Simulation summary

When N4SiWZn [R3m] is calculated with DFT (r2SCAN), the D_calc is 6.90 g/cc, the energy relative to competing phases is 391 meV per atom, the E_coh per atom is 5.11 eV/atom and the DOS at the Fermi level is 0.43 per eV per atom. When GeS6W2 [Pm] is calculated with r²SCAN+rVV10, the D_calc is 5.84 g/cc, the energy relative to competing phases is 45 meV per atom and the E_coh per atom is 5.07 eV/atom. When C2Hf2NTa [P63/mmc] is calculated with DFT (r2SCAN), the D_calc is 13.61 g/cc, the energy relative to competing phases is -39 meV per atom, the E_coh per atom is 8.10 eV/atom and the DOS at the Fermi level is 0.01 per eV per atom. When N2O7V [P21/c] is calculated with r²SCAN+U+rVV10, the D_calc is 2.47 g/cc and the energy relative to competing phases is 19 meV per atom. When RuScSn2 [Pnma] is calculated with DFT (r2SCAN), the D_calc is 7.64 g/cc, the energy relative to competing phases is 83 meV per atom, the E_coh per atom is 4.62 eV/atom and the DOS at the Fermi level is 0.59 per eV per atom. We ran r²SCAN+rVV10 on CrMn2S6Sb [C2/c] and found that its D_calc is 3.85 g/cc, its energy relative to competing phases is 44 meV per atom, its E_coh per atom is 3.97 eV/atom and its DOS at the Fermi level is 0.10 per eV per atom. We ran DFT (r2SCAN) on B2Si [C2/m] (no spin) and found that its D_calc is 2.40 g/cc, its E_coh per atom is 5.69 eV/atom and its DOS at the Fermi level is 0.211 per eV per atom. When As8Be7Mg5 [P21/m] is calculated with r²SCAN+rVV10, the D_calc is 3.95 g/cc, the energy relative to competing phases is 18 meV per atom and the E_coh per atom is 3.51 eV/atom. When FeCoAs [F-43m] is calculated with DFT (r2SCAN), the D_calc is 7.61 g/cc, the energy relative to competing phases is 87 meV per atom, the E_coh per atom is 4.23 eV/atom and the DOS at the Fermi level is 0.24 per eV per atom. When CuNa2O4Si [P42/m] is calculated with r²SCAN+U, the D_calc is 3.39 g/cc and the energy relative to competing phases is 98 meV per atom. We ran DFT (r2SCAN) on Cr4TaTi [F-43m] and found that its D_calc is 9.00 g/cc, its E_coh per atom is 4.38 eV/atom and its DOS at the Fermi level is 0.537 per eV per atom. We ran DFT (r2SCAN) on CaRuSe5Si [P1] and found that its D_calc is 4.78 g/cc, its energy relative to competing phases is 72 meV per atom, its E_coh per atom is 4.11 eV/atom and its DOS at the Fermi level is 0.08 per eV per atom. We ran r²SCAN+rVV10 on OsSbSe [Pbca] and found that its D_calc is 11.02 g/cc, its energy relative to competing phases is 30 meV per atom and its E_coh per atom is 4.91 eV/atom. Experiment gives OsSbSe (arsenopyrite type, P21/c) a density of 10.89 g/cm³ (298 K, X-ray density). When AsTe2Tl [R-3m] is calculated with r²SCAN+rVV10, the D_calc is 7.33 g/cc, the energy relative to competing phases is 18 meV per atom and the E_coh per atom is 2.73 eV/atom. We ran DFT (r2SCAN) on CdMgO3Zn [Cc] and found that its D_calc is 5.29 g/cc, its energy relative to competing phases is 59 meV per atom and its E_coh per atom is 4.03 eV/atom. When Ac2CoN2 [I4/mmm] is calculated with DFT (PBEsol), the D_calc is 9.78 g/cc, the energy relative to competing phases is -17 meV per atom and the DOS at the Fermi level is 0.54 per eV per atom. We ran r²SCAN+rVV10 on InC [Pc] and found that its D_calc is 6.02 g/cc, its energy relative to competing phases is 15 meV per atom, its E_coh per atom is 5.16 eV/atom and its DOS at the Fermi level is 0.22 per eV per atom. When W6Co5Al2 [C2/m] is calculated with DFT (r2SCAN), the D_calc is 14.15 g/cc, the E_coh per atom is 6.09 eV/atom and the DOS at the Fermi level is 0.723 per eV per atom. When Cu3H2Si4CO14 [P-1] is calculated with r²SCAN+U+rVV10, the D_calc is 3.38 g/cc and the energy relative to competing phases is 38 meV per atom. We ran DFT (r2SCAN) on silica [I4/m] and found that its D_calc is 3.54 g/cc, its energy relative to competing phases is 211 meV per atom and its E_coh per atom is 6.26 eV/atom. As measured, SiO2 (amorphous, fused quartz) has a density of 2200 kg/m³ (298 K). As measured, SiO2 (phase not stated) has a cohesive energy of 6.24 eV per atom (atomization enthalpy at 298 K, from measured heats, thermochemical cycle). We ran DFT (r2SCAN) on O6RuSi2 [P42/mnm] and found that its D_calc is 5.36 g/cc, its energy relative to competing phases is 166 meV per atom and its E_coh per atom is 5.88 eV/atom. When HfLaMnO5 [Pna21] is calculated with r²SCAN+U, the D_calc is 7.11 g/cc and the energy relative to competing phases is 59 meV per atom. When Ga9W [Cmme] is calculated with DFT (r2SCAN), the D_calc is 6.67 g/cc, the energy relative to competing phases is 61 meV per atom, the E_coh per atom is 3.34 eV/atom and the DOS at the Fermi level is 0.23 per eV per atom. When calcium zirconium selenide [P21/m] is calculated with DFT (r2SCAN), the D_calc is 4.54 g/cc, the energy relative to competing phases is 57 meV per atom, the E_coh per atom is 4.89 eV/atom and the DOS at the Fermi level is 0.08 per eV per atom.